DD-RSH-CAM predicts that tetragonal ordered CsCaP0.5As0.5 [P4mm, no. 99] has a calculated band-gap energy of 2.56 eV.
TASK predicts that C30H10F6N2O4S2 [P21/c] (at 2 GPa) has a calculated E_g^dir of 0.892 eV.
WC predicts that monoclinic tantalum dioxide [P21/c, no. 14] has a mean density of states in a window of roughly ±0.4 eV centred on E_F of 0.179 states/eV per atom.
r²SCAN gives TiFe6Ge4Si2 [P6/mmm] (remark: doubtful: this method may have relaxed the cell to another structure than the given one) a volume of 13.2 Å³/atom.